Calculated properties

According to HSE06 on r2SCAN geometries, an H atom (neighbours Zn at 1.58 Å (which has 3 O), Zn at 1.71 Å (4 O); nearest O at 2.51 and 2.73 Å) at an O vacancy holding one H (charge 0; as H on metal; the missing O was bonded to 1 Ga and 2 Zn; nearest metals Zn at 1.5 Å, Zn at 2.1 Å, Ga at 2.7 Å, Ga at 3.0 Å and Ga at 3.4 Å) in amorphous Ga-Zn oxide (Ga:Zn = 1:1) (remark: a learned potential made the glass; this form is never the stable one in HSE06) has a site-projected s spin magnetisation (PAW sphere) of 0.002 electrons.

According to HSE, Cl on O's site in amorphous In-Zn oxide (In:Zn = 2:1) (at an O site originally bonded to In at 2.07 Å, In at 2.15 Å, In at 2.23 Å, In at 2.52 Å) (remark: a learned potential made the glass; not checked against measurements; one site in one model; the ion has left its site, so it's more like an interstitial near a neutral vacancy; includes a lasting rearrangement of the glass) has a (+1/-1) charge transition level below the CBM of -0.97 eV.

At the rev-vdW-DF2 level, (CH3)3CN/Mo(110) shows a shortest N–Mo bond length between adsorbate and surface of 2.09 Å, an internal C-C bond length of the adsorbate of 1.53 Å and an intra-adsorbate C–N bond length of 1.50 Å.

According to rev-vdW-DF2, SiFCH3 adsorbed on the Ni/Si-terminated NiSi(111) surface has a net Bader charge of the adsorbate of 0.06 e, a change in work function due to adsorption of one adsorbate per 1.16 nm² of -0.21 eV and a maximum harmonic vibrational wavenumber of the adsorbate of 3039 1/cm.

At the B2GP-PLYP-D3(BJ)//ωB97X-D3(BJ) level, the gas-phase dissociative ionization e⁻ + HfCl(NMe2)2 → HfCl(NMe2) + NMe2⁺ + 2 e⁻ (remark: not checked against measurements; the spin-orbit correction may lower a closed shell slightly too much; a ground state's spin is unsure; the ion is taken intact, though it has a lower isomer) shows a thermochemical threshold at 0 K of 12.75 eV.

According to r2SCAN+rVV10, H-terminated Si(111) (one H per top Si atom) with 3.5 HCl per nm² adsorbed (1.15 nm² slab cell) (remark: a rebuilt layer, which a real surface needn't reach) has an initial mean Bader charge on lifted surface Si with 3 bonds to added Cl of 0.67 e and a mean q_Bader(Si) after modification, lifted surface Si bonded to 3 added Cl atoms of 1.93 e.

At the transition-state theory on r2SCAN+rVV10 level, the reaction Si-Si + H2 → Si-H + H-Si of one molecule with one Si-Si bond in a-Si:H with C_H = 10 at.% (simulation cell: H12Si108) (single site chosen for low TS energy: bond length 2.34 Å, attacked Si bound to 4 Si, leaving Si bound to 4 Si at 93°, 104° and 139° to the reacting bond) (remark: not checked against measurements; a learned potential made the glass; other bonds change too; some cells of the glass have a lower form; may be several orders of magnitude too high; the highest of 3 saddles; rough, as the saddle's unstable mode wasn't resolved; no tunnelling or back reaction) shows a log10(r/s⁻¹) for the per-bond rate r at 25 °C and an equilibrium gas pressure of 1 bar of -7.6.

According to r²SCAN, interstitial O near the interface of amorphous HfO2 on amorphous InGaZnO4 (1.4 Å into the amorphous InGaZnO4 from interface 1, bonded to 1 O at charge +2, bonded to 1 Ga + 3 Zn at charge -2, Fermi level at the VBM of amorphous InGaZnO4, against O2 molecules) (remark: one site in one model; the defect moves or rebonds away from this site; not checked against measurements) has a formation energy for a defect charge of 0 of 0.55 eV.

At the rev-vdW-DF2 level, CHCCH* → CHC* + CH* on Si-terminated PtSi(011) (b < a < c) shows a d(C–C) at the saddle point for the bond being cleaved of 2.21 Å, a modulus of the imaginary harmonic frequency of the transition structure on a rigid slab of 332 1/cm, a Bader charge on the adsorbate in the transition state (net) of -1.55 e and an E_ZPE(TS) − E_ZPE(IS) of -0.12 eV.

At the HSE06 on r2SCAN geometries level, an O atom (bonded to 3 In; 3.32 Å from the defect) at an O vacancy (charge 0; the missing O was bonded to 2 In and 1 Ga; nearest metals Ga at 1.9 Å, In at 1.9 Å, In at 2.4 Å, Zn at 3.3 Å and Zn at 3.4 Å) in a-InGaZnO4 (low density, 4.75 g/cc) (remark: such values missed their lab check; a learned potential made the glass; the structure isn't a minimum in HSE06) shows a nuclear quadrupole coupling constant C_Q of ¹⁷O of 5.48 MHz.

According to RPBE, the Σ17 (223) boundary between NaCl-type ZrN grains tilted symmetrically about [1-10] (remark: not checked against measurements; the cut leaves faces that lie above the crystal's plain ones) has an interfacial work of separation of 2.79 J/m^2.

At the rev-vdW-DF2 level, the reaction Ir(EtCp)* + H* → Ir* + EtCpH* on Si-terminated IrSi(011) (axes b < a < c) (EtCpH: 1-ethylcyclopentadiene) (remark: this method puts whole depositions too far uphill) shows a reaction energy with each species adsorbed separately of 1.03 eV.

According to transition-state theory on optB88-vdW//r2SCAN+rVV10, the reaction O-[C6H15Si]* + Ru(EtCp)2 → O-Ru(EtCp)* + [C6H15Si]EtCp (Ru(EtCp)2 = bis(ethylcyclopentadienyl)ruthenium) at a full inhibitor layer of butyl(dimethylamino)dimethylsilane (bound by SiMe2(nBu)(NMe2) + H* → SiC6H15* + C2H7N; 0.7 per nm²) on methyl-terminated amorphous SiO2 with residual OH (2.8 Si-CH3 and 1.4 OH per nm²), a model of SiOCH (1.45 nm² surface unit cell, gas-phase pressure of 10 Pa) (remark: not checked against measurements; a higher saddle may lie on the way; from a constrained structure, not a true saddle; one patch of a glass that a learned potential made; the slab may have a lower form; with estimated vibrations) has a log10 of the surface reaction rate constant relative to the adsorbed state, k in s⁻¹, T = 250 °C of -21.6.

According to r2SCAN with spin–orbit coupling, Cu1 Ge2 La1 in Cmcm, orthorhombic (at the r2SCAN equilibrium geometry, lattice constants ordered c < a < b) has an average Fermi velocity of 6.77 ×10⁵ m/s.

At the r2SCAN+rVV10 level, atomic H adsorbed on graphite(0001) (0.77/nm² coverage) (remark: not checked against measurements) shows an adsorption energy, defined as E(adsorbate/surface) − E(surface) − E(free adsorbate) of -0.84 eV and an E_ads (vs. ½ H2) of 1.49 eV.

At the rev-vdW-DF2 level, surface-bound CH3 on the (111) facet of platinum (slab cell with a surface area of 1.29 nm²) shows a work function at an adsorbate density of 0.8 nm⁻² of 5.71 eV, a mean atoms-in-molecules (Bader) net charge per adsorbate at 0.8 per square nanometre of 0.01 e, a work function at an adsorbate density of 3.1 nm⁻² of 5.20 eV, a mean atoms-in-molecules (Bader) net charge per adsorbate at 3.1 per square nanometre of -0.02 e, a work function at an adsorbate density of 4.7 nm⁻² of 4.99 eV and a mean atoms-in-molecules (Bader) net charge per adsorbate at 4.7 per square nanometre of -0.03 e.

According to rev-vdW-DF2//r2SCAN+rVV10, the reaction MoO2Cl2 → MoO2Cl* + Cl* at a full inhibitor layer of bis(dimethylamino)dimethylsilane (bound by SiMe2(NMe2)2 → SiC6H17N2* + ½ H2; 1.9 per nm²) on Ru(0001) (clean surface) (in-plane cell area 1.57 nm²) (remark: not checked against measurements; the inhibitors move aside, over an unknown barrier) has an adsorbed-product state energy with respect to the isolated reactants of -2.32 eV.

According to r2SCAN-D4//ωB97X-D3(BJ), the gas-phase dissociative electron attachment e⁻ + Si(vinyl) → Si⁻ + C2H3 (remark: not checked against measurements) has a thermochemical threshold at 0 K of 1.84 eV.

According to LC-ωPBE-D3(BJ)/SMD//B3LYP-D4 with no outer waters and a literature proton hydration energy, the protolytic equilibrium [NbO(OH)3(H2O)2] ⇌ [NbO(OH)4(H2O)]⁻ + H⁺ in aqueous medium (remark: the same calculation in ωB97M-V/SMD missed its lab check; the method's mean absolute error on like measurements is 4.1 log units) has a pKa (25 °C) of 8.7.

At the rev-vdW-DF2 level, the reaction WO(Cp)* → W(Cp)* + O* on W(110) (remark: the barrier may be too low, as DFT didn't follow the whole path) shows a W-O bond length in the transition state (breaking bond) of 3.01 Å, a modulus of the imaginary harmonic frequency of the transition structure on a rigid slab of 14 1/cm, a Bader charge on the adsorbate in the transition state (net) of -0.96 e and an E_ZPE(TS) − E_ZPE(IS) of 0.00 eV.

At the ωB97M-V//ωB97X-D3(BJ) level, the gas-phase dissociation SnH2(OMe)2 → SnH(OMe)2 + H (remark: not checked against measurements) shows a bond strength (BDE, 0 K) of 3.08 eV.

At the LAK level, Mg1 Ru2 Sc3 in P4/mmm, tetragonal (r²SCAN geometry) shows an a-axis ρ₀λ figure of merit in the constant-mean-free-path approximation of 12.8 ×10⁻¹⁶ Ω m², a ρλ along the c axis at constant λ of 12.5 ×10⁻¹⁶ Ω m² and a ρλ product (constant mean free path, from the direction-averaged conductivity) of 12.7 ×10⁻¹⁶ Ω m².

At the PBEsol + Boltzmann transport level, D513 Cu2Al3(11-20) under a thin melt-quenched SiO2 layer (layer areal density 38 atoms/nm², average of 2 samples, 142 Å² in-plane cell) (remark: the same calculation in r2SCAN missed its lab check on pure metals; a learned potential made the layer; a wider cell would probably scatter more) shows a complement of the specularity parameter, 1 - p (0 for specular scattering) of 0.815, a Δρ·d per surface, thick-film limit, averaged over current directions of 21.93 μΩ cm nm, a (ρ − ρ_bulk)·d per surface of a thick film, current parallel to [0001] of 26.94 μΩ cm nm and a (ρ − ρ_bulk)·d per surface of a thick film, current parallel to [1-100] of 16.87 μΩ cm nm.

According to RPBE//rev-vdW-DF2, AlH2F adsorbed on Al/Ir-terminated IrAl(110) (remark: the same calculation in rev-vdW-DF2 missed its lab check on binding energies; a bond is so stretched that an adsorbate may be little more than its pieces) has a harmonic ΔG_ads at 200 °C, 10 Pa of -1.84 eV, a harmonic ΔG_ads at 300 °C, 10 Pa of -1.59 eV and a harmonic ΔG_ads at 400 °C, 10 Pa of -1.35 eV.

According to r2SCAN-D4//ωB97X-D3(BJ), the gas-phase dissociative electron attachment e⁻ + GeMe3(NEtMe) → GeMe2(NEtMe) + CH3⁻ (remark: not checked against measurements) has a thermochemical threshold at 0 K of 3.08 eV.

At the ωB97M-V//ωB97X-D3(BJ) level, the gas-phase dissociative electron attachment e⁻ + ZnEtI → ZnI + C2H5⁻ (remark: not checked against measurements) shows a thermochemical threshold at 0 K of 3.06 eV.

At the r2SCAN on r2SCAN+rVV10 geometries level, the reaction Si-O + H2 → Si-H + H-O of one molecule with one Si-O bond in fluorosilicate glass (SiOF) with 7% F (modelled as Si36F8O68) (lowest found in a search over such bonds) (remark: the same calculation in r2SCAN+rVV10 missed its lab check on reaction energies; the glass is a bond-switching model) shows a product-state energy with the free molecule plus empty glass as the zero of energy (negative = more stable) of 0.83 eV.

According to r2SCAN+rVV10, wurtzite AlN co-doped with Mg (4.17% of cation sites) and Ti (4.17% of cation sites) (relaxed lattice parameters and positions (zero stress), one Al44Mg2Ti2N48 SQS, no configurational averaging) has a mean in-plane Born effective charge of Al (plane normal to c) of 2.56 e, a mean Z*33 of Al (3 ∥ c) of 2.71 e, a mean in-plane Born effective charge of Mg (plane normal to c) of 1.83 e, a mean Z*33 of Mg (3 ∥ c) of 1.96 e, a mean in-plane Born effective charge of Ti (plane normal to c) of 3.17 e and a mean Z*33 of Ti (3 ∥ c) of 3.70 e.

At the r2SCAN+rVV10 level, the reaction Si-N + NH3 → Si-NH2 + H-N of one molecule with one Si-N bond in amorphous SiBCN with 8% H (modelled as Si28B24N54C8H10) (at one 1.67 Å bond picked as typical, with the attacked Si bonded to 3 N and 1 C, and the leaving N to 3 Si at angles of 124° and 140° to the bond, with the molecule beside it, before it reacts) (remark: the glass is a bond-switching model) shows a QTAIM charge of the attacked Si center of 3.03 e, a Bader effective charge of the departing N atom of -2.31 e, a net Bader charge on the reacting molecule's N of -1.48 e and an AIM charge on the hydrogen atom being transferred of 0.48 e.

At the r2SCAN+rVV10 on rescaled PBEsol geometries level, the (301) surface of NiAl in Pm-3m (unreconstructed, vicinal to Al-ended (100), second lowest-energy edge termination in PBEsol at midway chemical potentials, whose least coordinated atom is Al with 6 neighbours, with 0.5 more Al atoms per period than the crystal and its terraces would have) (remark: not checked against measurements; may include a rearrangement that the flat terrace's cell can't make) shows a surface energy σ (chemical potentials midway between the pure elements' limits) of 2.6 J/m^2.

At the transition-state theory on optB88-vdW//r2SCAN+rVV10 level, pivalic acid adsorbed on bare TiN(100) slab (in-plane cell area 1.16 nm²) (remark: not checked against measurements) shows an Arrhenius E_des for intact molecular desorption at 250 °C of 1.23 eV, a log10 of the first-order rate constant for molecular desorption in s⁻¹ at 150 °C of 3.2, a log10 of the first-order rate constant for molecular desorption in s⁻¹ at 250 °C of 6.0, a log10 of the first-order rate constant for molecular desorption in s⁻¹ at 350 °C of 7.9 and a log10 of the first-order rate constant for molecular desorption in s⁻¹ at 450 °C of 9.2.

At the transition-state theory on r2SCAN+rVV10 level, the reaction Ru(tmm)(CO)3 → Ru(tmm)(CO)2* + CO (Ru(tmm)(CO)3 = tricarbonyl(trimethylenemethane)ruthenium) at a full inhibitor layer of butylphosphonic acid (bound by BuPO3H2 + OH* → PC4H10O3* + H2O; 5.6 per nm²), less one molecule per cell, on Cu2O(100) with 5.6 bridging OH per nm² (a model of copper's native oxide) (1.43 nm² cell, gas at 10 Pa) (remark: not checked against measurements; a structure isn't fully relaxed; a surface atom is drawn up, over an unknown barrier; from a constrained structure, not a true saddle; the final products' energy is unknown; the reference layer relaxed to a lower form; with estimated vibrations) shows a log10 of the net turnover frequency in s⁻¹ at 150 °C, neglecting competing reactions of -36.9, a log10 of the net turnover frequency in s⁻¹ at 250 °C, neglecting competing reactions of -30.1 and a log10 of the net turnover frequency in s⁻¹ at 350 °C, neglecting competing reactions of -25.4.